formula, case, theory, remark, ¹⁷O C_Q [MHz]
amorphous InGaZnO4 (cooled at 270 K/ps), "O atom (bonded to 2 In, 1 Ga and 1 Zn; 3.50 Å from the defect) at interstitial H (charge -1; as a hydroxyl; nearest metals Zn at 2.2 Å, Zn at 2.3 Å, In at 2.5 Å, In at 2.6 Å and In at 2.7 Å)", HSE06 on r²SCAN geometries, "such values missed their lab check; a learned potential made the glass; metals trap two of the electrons, and in HSE06 such forms are almost never as stable as charge +1; includes a lasting rearrangement of the glass", 3.81